First-principles data

Q: What does PBEsol ΔSCF on r2SCAN+rVV10 geometries give for a surface Ti atom (bonded to 5 N, and to N of the adsorbate; 0.2 Å above the adsorbate-free surface's top heavy atom) beside the adsorbed product of the step Hf(NMe2)4 → Hf(NMe2)3* + NMe2* on clean (100) surface of TiN (surface concentration Γ = 0.86 nm⁻²) (remark: its lab check passed, but had no case like this; the program warned about the relaxation's electronic state; its calibration, in a metal, may not carry over; the product may have lower forms)?
A: The Ti 2p3/2 core-level binding energy (CLBE, Fermi-level reference, aligned to one measured peak) is 455.16 eV.